Computed values

cubic MnNiGe (manganese nickel germanide) (F-43m)
functional: r²SCAN
largest atom-resolved magnetic moment: 3.54 Bohr magnetons
magnetisation μ0M: 0.91 T
absolute value of the spin polarization at EF: 11 %
FM stabilisation energy against the most favourable competing order: 116 meV per magnetic atom